Calculated properties

When VCr (C2/c) is calculated with GGA-PBEsol, the average DOS within approximately ±0.4 eV of the Fermi level is 0.884 states/eV per atom.
We ran r²SCAN+D3(BJ) on Ti3V3C5N (P4/mmm) and found that its average DOS within approximately ±0.4 eV of the Fermi level is 0.446 states/eV per atom.